Pb2Cd2S3Se (Pmm2)
functional: PBEsol
lowest optical-branch frequency at the BZ center (negative for an imaginary mode): 13.05 cm-1
strong optical absorption onset E_onset at 10 μm⁻¹: 2.073 eV
reflectance (589 nm): 32.20 %
n at 589 nm: 3.541
extinction coefficient k at 589 nm: 0.518
n at 193 nm: 1.287

LiRbSe (P4/nmm), under uniaxial strain of +1.2% in the [100] direction
functional: PET-OMat-S+D3(BJ) (machine-learned potential)
lowest optical-branch frequency at the BZ center (negative for an imaginary mode): 70.49 cm-1

Al4C2SSe (I-4)
functional: PET-OMat-S+D3(BJ) (machine-learned potential)
lowest optical-branch frequency at the BZ center (negative for an imaginary mode): 159.5 cm-1

Si₄CN₃ (Cmmm)
functional: PET-MAD-S 1.6 (machine-learned potential)
lowest optical-branch frequency at the BZ center (negative for an imaginary mode): -415.6 cm-1

RuUSb₂ (P4/nmm)
functional: PET-OMat-S (machine-learned potential)
lowest optical-branch frequency at the BZ center (negative for an imaginary mode): 59.21 cm-1

In₆Se₅ (C2/m)
functional: PBEsol
lowest optical-branch frequency at the BZ center (negative for an imaginary mode): -27.51 cm-1

SnCl₃F₃Si (C2/m)
functional: SevenNet-l3i5+D3(BJ) (machine-learned potential)
lowest optical-branch frequency at the BZ center (negative for an imaginary mode): -28.68 cm-1

FeAg₈ (I4/mmm)
functional: SevenNet-l3i5 (machine-learned potential)
remark: not the ground state
lowest optical-branch frequency at the BZ center (negative for an imaginary mode): 81.83 cm-1